Calculated properties

## unsaturated bond on a Ga atom bonded to three N atoms, close to the interface of SiO₂ on the polar faces of GaN, 0.7 Å into the GaN from interface 1, the Ga face, (0001), of GaN against SiO2, total charge 0, reaction: Ga-H + H2O → Ga-OH + H2
r2SCAN+rVV10 results
remark: one path at one site in one model; an end point may not be fully relaxed; the path dips below its end; not checked against measurements
product-state energy referenced to the isolated neutral passivated defect and gaseous H₂O: 0.15 eV